Calculated properties

When nickel diphosphide (NiP2) in P2_1/c is calculated with r²SCAN, the shortest Ni–X distance (X any atom) is 2.170 angstrom.